- face-centered cubic metallic lead: DFT-PBE (remark: doubtful) density of states N(E) averaged over approximately E$_F$ ± 0.4 eV 0.513 states/eV per atom